First-principles data

With binary-encounter-Bethe (BEB) theory on G0W0 levels//ωB97X-D3(BJ), we obtain for gaseous W(NMe2) (name: (dimethylamido)tungsten) (remark: not checked against measurements) a total ionization cross section at an incident electron energy of 50 eV of 16.3 Å², a total ionization cross section at an incident electron energy of 70 eV of 16.4 Å², a total ionization cross section at an incident electron energy of 100 eV of 15.5 Å², a total ionization cross section at an incident electron energy of 200 eV of 11.9 Å², a total ionization cross section at an incident electron energy of 500 eV of 6.83 Å² and a total ionization cross section at an incident electron energy of 1000 eV of 4.10 Å².

With binary-encounter-Bethe (BEB) theory on G0W0 levels//ωB97X-D3(BJ), we obtain for gaseous Te(iPr) (name: isopropyltellurium) (remark: not checked against measurements; a structure keeps a stray imaginary mode) a Maxwellian EII rate coefficient at kT_e = 2 eV of 1e-15 m³/s, a Maxwellian EII rate coefficient at kT_e = 3 eV of 6e-15 m³/s, a Maxwellian EII rate coefficient at kT_e = 5 eV of 3e-14 m³/s and a Maxwellian EII rate coefficient at kT_e = 10 eV of 1.3e-13 m³/s.

Calculations on the intermediate in the aqueous cleavage of the Si-H bond of Si-H on the dimer of a nine-atom cage cut from Si(100) and capped with H (a cluster model of silicon) by water (helped by NH3) (3 further explicit waters, etchant at 1 mol/L, associative path; at this point: adduct) with ωB97M-V/SMD//B3LYP-D4 yield a Wiberg bond order between the central Si and the leaving H of 0.88, an IAO net charge q(Si) of the central atom of 0.41 e, a leaving-hydrogen IAO charge of -0.15 e and a WBI of the newly formed Si–O bond of 0.38.

With B3LYP-D4/C-PCM with no outer waters, we obtain for [Pt(C2H4NO2)(OH)(H2O)] dissolved in water (square planar, singlet, ligand bound by 1 amine N and 1 carboxyl O; ligand, in any protonation state: glycinate) a highest ν_harm of 3780 1/cm.

Calculations on Nb replacing In in zinc blende indium phosphide (M_tot = 1 μ_B at q = +1, M_tot = 2 μ_B at q = 0) with r2SCAN (remark: such energies were too low in their lab check) yield a classical (Franck-Condon) emission energy for radiative electron capture at charge +1 of 0.45 eV, a vertical excitation energy from the defect level to the CBM, initial charge state 0 of 0.69 eV, a vertical photoluminescence energy for hole capture at charge 0 of 0.34 eV and a vertical excitation energy from the VBM to the defect level, initial charge state +1 of 0.58 eV.

Calculations on an O atom (bonded to 2 In and 1 Zn at 1.93 to 2.23 Å) in a-In-Zn-O (cation ratio In:Zn = 2:1) (quenched, defect-free, sample ID 5) with r2SCAN (remark: such values missed their lab check; a learned potential made the glass) yield a ¹⁷O quadrupolar coupling constant C_Q of 5.04 MHz and an asymmetry parameter of the nuclear quadrupole interaction of 0.40.

With B2GP-PLYP-D3(BJ)//ωB97X-D3(BJ), we obtain for the gas-phase dissociation AsMe2(OtBu) → AsMe2 + OtBu (remark: not checked against measurements) a bond strength (BDE, 0 K) of 3.18 eV.

With r2SCAN + transition-state theory with a kT/h prefactor, we obtain for missing O atom near the interface of an Al2SiO5 film on GaN(0001) (3.0 Å into the amorphous Al2SiO5 from interface 1, the Ga face, (0001), of GaN against Al2SiO5, total charge +1, reaction: H in the O vacancy → the vacancy + H on a nearby anion) (remark: one path at one site in one model; not checked against measurements) a common logarithm of the forward rate coefficient in s⁻¹, with zero-point correction, at 125 °C of -11.4 and a common logarithm of the forward rate coefficient in s⁻¹, with zero-point correction, at 400 °C of -1.3.

Calculations on an ordered monolayer of the alcohol C10H5F17O (R-OH → RO* + H*, R = 1H,1H,2H,2H-perfluorodecyl, H* on a surface anion) on bare hexagonal La2O3(0001) with BEEF-vdW on rev-vdW-DF2 geometries (remark: this kind of calculation missed its lab check; at one density or more, includes a rearrangement of the surface) yield a surface coverage that minimizes the energy per molecule (out of 2.49, 2.99 and 3.74) of 3.74 molecules/nm².

With RPBE//rev-vdW-DF2, we obtain for the formation of SiI2* and Cl* from adsorbed SiClI2 on (010)-oriented ScSi with Sc/Si surface termination (Miller indices for c < a < b) (remark: a reactant or product has no intact minimum; further bonds break past the saddle) a transition-state energy relative to the adsorbed reactant of 0.49 eV.

With r2SCAN+rVV10, we obtain for the reaction Si-O + HBr → Si-Br + H-O of one molecule with one Si-O bond in amorphous Si4O5N2 network (a single typical 1.61 Å bond between the attacked Si (bound to 3 O, 1 N) and the leaving O (bound to 2 Si, bond angle 149°)) (remark: barely checked against measurements; a learned potential made the glass; probably about 0.2 eV too low, to judge by coupled cluster on molecules; the attacked bond doesn't fully break) a TS energy (relative to the isolated molecule and bare glass) of 2.16 eV and a ΔE‡ relative to the molecule's lowest minimum beside the bond of 0.66 eV.

With rev-vdW-DF2, we obtain for HI(ads) on θ-CuAl2(001) (Al-term., 19.2 H/nm² preadsorbed) (supercell area of 1.46 nm²) (remark: this method missed its lab check on clean surfaces; the surface itself rearranges; an adsorbed state may be short-lived) a change in E_ads with respect to the pristine surface (positive = less strongly bound) of 0.13 eV.

Calculations on Be at a substitutional site complexed with As at a substitutional site in cubic diamond (carbon) (lowest-energy configuration for each charge state) with r2SCAN yield a P_min (q = 0), lowest principal value of the elastic dipole tensor Pij (P > 0 for expansion) of 22.6 eV, a second-largest principal component of the elastic dipole tensor for charge state 0 (positive if the defect expands the lattice) of 43.9 eV and a largest principal value of the elastic dipole tensor in charge state 0 (positive for lattice expansion) of 43.9 eV.

With PBEsol + non-self-consistent spin-orbit coupling on rescaled r2SCAN geometries, we obtain for a free-standing [100] nanowire (d = 0.47 nm) of OsSi (osmium monosilicide) (Pm-3m) (4 atoms/cell, cell formula Os2Si2, 300 K, I ∥ wire axis) (remark: not checked against measurements; run without spin, though it may be magnetic) a ballistic quantum conductance at ΔEF = -0.2 eV of 2.51 G₀, a ballistic quantum conductance at ΔEF = -0.1 eV of 2.07 G₀, a ballistic quantum conductance at ΔEF = +0.1 eV of 3.95 G₀ and a ballistic quantum conductance at ΔEF = +0.2 eV of 4.25 G₀.

With PBEsol, we obtain for the band of the Si-H stretch of SiH bonded to three Si (one mode per cell) beside the reacting site before the step H2O(g) → OH* + H* (at the two atoms of one dimer (bare Si and bare Ge)) on (2×1) Si(001) with H termination everywhere else (2.4 nm² surface cell) (remark: not checked against measurements; rough, from few k-points) an in-plane infrared intensity Ix + Iy per cell of 19 km/mol.

With PBEsol, we obtain for antipolar orthorhombic (Pbca) HfO2 with Y on 6.25% of the cation sites and compensating vacancies on 1.56% of the O sites (clamped to the polar phase's (001) plane at 0% biaxial strain, in its own lowest orientation, one quasi-random Hf30Y2O63 cell) (remark: not checked against measurements) a calculated energy band gap (counting any defect levels) of 3.93 eV.